Calculated properties

HSE06 run on Ba2O4Pd [Cmmm, orthorhombic] finished: theoretical bandgap = 1.7 eV